Calculations on La2YPd4Sn3 (P-4m2) with r²SCAN yield an ε2 at 0.5 eV excluding the intraband (Drude) term of 50, an ε2 at 0.75 eV excluding the intraband (Drude) term of 47, an ε2 at 1 eV excluding the intraband (Drude) term of 28, an ε2 at 1.25 eV excluding the intraband (Drude) term of 22, an ε2 at 1.5 eV excluding the intraband (Drude) term of 22 and an ε2 at 2 eV excluding the intraband (Drude) term of 12.
Calculations on Ag₄TeSe (C2/c, no. 15) with r²SCAN yield an ε2 at 0.5 eV excluding the intraband (Drude) term of 6.8, an ε2 at 0.75 eV excluding the intraband (Drude) term of 5.3, an ε2 at 1 eV excluding the intraband (Drude) term of 6.5, an ε2 at 1.25 eV excluding the intraband (Drude) term of 7.2, an ε2 at 1.5 eV excluding the intraband (Drude) term of 7.6 and an ε2 at 2 eV excluding the intraband (Drude) term of 9.5.
Calculations on Al₇Rh (Fm-3m, no. 225) with r²SCAN yield an ε2 at 0.5 eV excluding the intraband (Drude) term of 145, an ε2 at 0.75 eV excluding the intraband (Drude) term of 98, an ε2 at 1 eV excluding the intraband (Drude) term of 70, an ε2 at 1.25 eV excluding the intraband (Drude) term of 52, an ε2 at 1.5 eV excluding the intraband (Drude) term of 39 and an ε2 at 2 eV excluding the intraband (Drude) term of 28.
Calculations on AuPd₃Ba₂Ge₄ (P-4m2, no. 115) with r²SCAN yield an ε2 at 3 eV excluding the intraband (Drude) term of 5.4 and an ε2 at 5 eV excluding the intraband (Drude) term of 6.4.
Calculations on AlAu₃La₂ (Fmmm, no. 69) with r²SCAN yield an ε2 at 3 eV excluding the intraband (Drude) term of 5.7 and an ε2 at 5 eV excluding the intraband (Drude) term of 7.4.
Calculations on Pt₂Y₇S₂ (Imm2, no. 44) with r²SCAN yield an ε2 at 0.5 eV excluding the intraband (Drude) term of 39, an ε2 at 0.75 eV excluding the intraband (Drude) term of 30, an ε2 at 1 eV excluding the intraband (Drude) term of 24, an ε2 at 1.25 eV excluding the intraband (Drude) term of 21, an ε2 at 1.5 eV excluding the intraband (Drude) term of 18 and an ε2 at 2 eV excluding the intraband (Drude) term of 13.
With r²SCAN, we obtain for SnBiSr₂O₆ (P2₁/c, no. 14) an ε2 at 3 eV excluding the intraband (Drude) term of 2.2 and an ε2 at 5 eV excluding the intraband (Drude) term of 1.1.
Calculations on Nb₃GeC₂ (P6₃/mmc, no. 194) with r²SCAN yield an ε2 at 0.5 eV excluding the intraband (Drude) term of 111, an ε2 at 0.75 eV excluding the intraband (Drude) term of 79, an ε2 at 1 eV excluding the intraband (Drude) term of 52, an ε2 at 1.25 eV excluding the intraband (Drude) term of 30, an ε2 at 1.5 eV excluding the intraband (Drude) term of 24 and an ε2 at 2 eV excluding the intraband (Drude) term of 22.
With r²SCAN, we obtain for BaOs2P2 (I4/mmm) an ε2 at 3 eV excluding the intraband (Drude) term of 9.0 and an ε2 at 5 eV excluding the intraband (Drude) term of 6.3.
Calculations on InZr₂C MAX phase (P6₃/mmc, no. 194) with r²SCAN yield an ε2 at 3 eV excluding the intraband (Drude) term of 12 and an ε2 at 5 eV excluding the intraband (Drude) term of 11.
Calculations on PdSc₃N (Pm-3m, no. 221) with r²SCAN yield an ε2 at 0.5 eV excluding the intraband (Drude) term of 63, an ε2 at 0.75 eV excluding the intraband (Drude) term of 23, an ε2 at 1 eV excluding the intraband (Drude) term of 12, an ε2 at 1.25 eV excluding the intraband (Drude) term of 10, an ε2 at 1.5 eV excluding the intraband (Drude) term of 8.4 and an ε2 at 2 eV excluding the intraband (Drude) term of 12.
Calculations on Zn₁₆Cu₇Zr₆ (Fm-3m, no. 225) with r²SCAN yield an ε2 at 0.5 eV excluding the intraband (Drude) term of 87, an ε2 at 0.75 eV excluding the intraband (Drude) term of 54, an ε2 at 1 eV excluding the intraband (Drude) term of 54, an ε2 at 1.25 eV excluding the intraband (Drude) term of 43, an ε2 at 1.5 eV excluding the intraband (Drude) term of 28 and an ε2 at 2 eV excluding the intraband (Drude) term of 20.
With r²SCAN, we obtain for Mg6InGa2 (Immm) an ε2 at 0.5 eV excluding the intraband (Drude) term of 156, an ε2 at 0.75 eV excluding the intraband (Drude) term of 81, an ε2 at 1 eV excluding the intraband (Drude) term of 52, an ε2 at 1.25 eV excluding the intraband (Drude) term of 42, an ε2 at 1.5 eV excluding the intraband (Drude) term of 33 and an ε2 at 2 eV excluding the intraband (Drude) term of 24.
Calculations on LaPtZn2Ge (Imm2) with r²SCAN yield an ε2 at 3 eV excluding the intraband (Drude) term of 9.9 and an ε2 at 5 eV excluding the intraband (Drude) term of 10.
Calculations on Ni₈Si₂As (Immm, no. 71) with r²SCAN yield an ε2 at 3 eV excluding the intraband (Drude) term of 9.4 and an ε2 at 5 eV excluding the intraband (Drude) term of 7.4.
Calculations on IrY₂B₆ (Pbam, no. 55) with r²SCAN yield an ε2 at 0.5 eV excluding the intraband (Drude) term of 39, an ε2 at 0.75 eV excluding the intraband (Drude) term of 26, an ε2 at 1 eV excluding the intraband (Drude) term of 19, an ε2 at 1.25 eV excluding the intraband (Drude) term of 9.5, an ε2 at 1.5 eV excluding the intraband (Drude) term of 10 and an ε2 at 2 eV excluding the intraband (Drude) term of 14.
Calculations on RhRu₂YB₂ (Cmmm, no. 65) with r²SCAN yield an ε2 at 3 eV excluding the intraband (Drude) term of 17 and an ε2 at 5 eV excluding the intraband (Drude) term of 9.3.
Calculations on SrIrCu3 (Cmcm) with r²SCAN yield an ε2 at 0.5 eV excluding the intraband (Drude) term of 51, an ε2 at 0.75 eV excluding the intraband (Drude) term of 36, an ε2 at 1 eV excluding the intraband (Drude) term of 39, an ε2 at 1.25 eV excluding the intraband (Drude) term of 28, an ε2 at 1.5 eV excluding the intraband (Drude) term of 21 and an ε2 at 2 eV excluding the intraband (Drude) term of 17.
With r²SCAN, we obtain for Ru₅GeSi₄ (P4/mmm, no. 123) an ε2 at 3 eV excluding the intraband (Drude) term of 18 and an ε2 at 5 eV excluding the intraband (Drude) term of 6.5.
Calculations on Cu₇La₃Si₄ (C2/m, no. 12) with r²SCAN yield an ε2 at 3 eV excluding the intraband (Drude) term of 15 and an ε2 at 5 eV excluding the intraband (Drude) term of 8.6.
With r²SCAN, we obtain for Sn₂NiZr₆ (P-62m, no. 189) an ε2 at 3 eV excluding the intraband (Drude) term of 13 and an ε2 at 5 eV excluding the intraband (Drude) term of 9.7.
With r²SCAN, we obtain for Al₂IrBa (R3m, no. 160) an ε2 at 3 eV excluding the intraband (Drude) term of 3.9 and an ε2 at 5 eV excluding the intraband (Drude) term of 5.7.
Calculations on Rh₅La₂Sb₂ (P4/mmm, no. 123) with r²SCAN yield an ε2 at 3 eV excluding the intraband (Drude) term of 11 and an ε2 at 5 eV excluding the intraband (Drude) term of 8.8.
With r²SCAN, we obtain for SnTa₄B₃ (P6₃/mmc, no. 194) an ε2 at 3 eV excluding the intraband (Drude) term of 18 and an ε2 at 5 eV excluding the intraband (Drude) term of 13.
Calculations on Pd₃CaSi₂ (P6/mmm, no. 191) with r²SCAN yield an ε2 at 0.5 eV excluding the intraband (Drude) term of 50, an ε2 at 0.75 eV excluding the intraband (Drude) term of 33, an ε2 at 1 eV excluding the intraband (Drude) term of 28, an ε2 at 1.25 eV excluding the intraband (Drude) term of 23, an ε2 at 1.5 eV excluding the intraband (Drude) term of 18 and an ε2 at 2 eV excluding the intraband (Drude) term of 9.8.
With r²SCAN, we obtain for Zr2Ni2Sn (P42/mnm) an ε2 at 0.5 eV excluding the intraband (Drude) term of 46, an ε2 at 0.75 eV excluding the intraband (Drude) term of 48, an ε2 at 1 eV excluding the intraband (Drude) term of 40, an ε2 at 1.25 eV excluding the intraband (Drude) term of 34, an ε2 at 1.5 eV excluding the intraband (Drude) term of 28 and an ε2 at 2 eV excluding the intraband (Drude) term of 25.
Calculations on Mo₃W₂V (Cmmm, no. 65) with r²SCAN yield an ε2 at 0.5 eV excluding the intraband (Drude) term of 37, an ε2 at 0.75 eV excluding the intraband (Drude) term of 26, an ε2 at 1 eV excluding the intraband (Drude) term of 32, an ε2 at 1.25 eV excluding the intraband (Drude) term of 35, an ε2 at 1.5 eV excluding the intraband (Drude) term of 34 and an ε2 at 2 eV excluding the intraband (Drude) term of 26.
Calculations on Pd₅ScB (P4/mmm, no. 123) with r²SCAN yield an ε2 at 3 eV excluding the intraband (Drude) term of 19 and an ε2 at 5 eV excluding the intraband (Drude) term of 10.
Calculations on Ag₂Sc (I4/mmm, no. 139) with r²SCAN yield an ε2 at 0.5 eV excluding the intraband (Drude) term of 11, an ε2 at 0.75 eV excluding the intraband (Drude) term of 11, an ε2 at 1 eV excluding the intraband (Drude) term of 15, an ε2 at 1.25 eV excluding the intraband (Drude) term of 21, an ε2 at 1.5 eV excluding the intraband (Drude) term of 17 and an ε2 at 2 eV excluding the intraband (Drude) term of 19.
With r²SCAN, we obtain for Sn₂In₃Ca (Cmmm, no. 65) an ε2 at 0.5 eV excluding the intraband (Drude) term of 149, an ε2 at 0.75 eV excluding the intraband (Drude) term of 114, an ε2 at 1 eV excluding the intraband (Drude) term of 91, an ε2 at 1.25 eV excluding the intraband (Drude) term of 67, an ε2 at 1.5 eV excluding the intraband (Drude) term of 39 and an ε2 at 2 eV excluding the intraband (Drude) term of 19.
Calculations on TiScBa₂S₆ (R-3m, no. 166) with r²SCAN yield an ε2 at 0.5 eV excluding the intraband (Drude) term of 9.4, an ε2 at 0.75 eV excluding the intraband (Drude) term of 2.6, an ε2 at 1 eV excluding the intraband (Drude) term of 1.1, an ε2 at 1.25 eV excluding the intraband (Drude) term of 1.8, an ε2 at 1.5 eV excluding the intraband (Drude) term of 5.1 and an ε2 at 2 eV excluding the intraband (Drude) term of 7.0.
Calculations on PtMoNb₆ (Pm-3, no. 200) with r²SCAN yield an ε2 at 3 eV excluding the intraband (Drude) term of 18 and an ε2 at 5 eV excluding the intraband (Drude) term of 13.